Calculated properties

Task: estimate the DFT-PBEsol result for ZnCdSnGeAs4 (#1).
Answer: formation energy referenced to the P1 phases of ZnCdGe2As4 and ZnCdSn2As4 6.221 meV/atom